First-principles data

PbCdSeTe (R3m) by r²SCAN => effective mass of electrons 0.18 m_e
ordered ZnSi0.75Ge0.25N2 (P1, no. 1) by PBE => effective mass of electrons 0.29 m_e
ordered Zn0.5Cd0.5CO3 (R-3, no. 148) by mBJ => effective mass of electrons 0.81 m_e
cadmium indium gallium selenide CdInGaSe4 (P222, no. 16) by PBEsol => effective mass of electrons 0.12 m_e
ordered WSe1.5Te0.5 (C2/m, no. 12), 2D slab, 2 layers by vdW-DF-cx => effective mass of electrons 0.51 m_e
CsCrAsPTe7 (P1) by PW91 (remark: doubtful: the gap is so narrow that the bands may be inverted) => effective mass of electrons 0.33 m_e
yttrium scandium niobium oxide YScNb2O8 (P2, no. 3) by PBEsol (remark: doubtful) => effective mass of electrons 2.11 m_e
SrPbHfTiO6 (Pmmm, no. 47) by PBEsol => effective mass of electrons 0.70 m_e
LaScY2O6 (Cm) by PBEsol => effective mass of electrons 1.03 m_e
Sn3S2Se4 (Cm, no. 8), 2D slab, 1 layer by PBEsol (remark: doubtful) => effective mass of electrons 0.33 m_e
GeSb2Se2Te2 (R3m, no. 160), 2D slab, 1 layer by rev-vdW-DF2 => effective mass of electrons 0.13 m_e
CdHg2ZnS4 (Cm) by PBE+D4 (remark: doubtful: the gap is so narrow that the bands may be inverted) => effective mass of electrons 0.05 m_e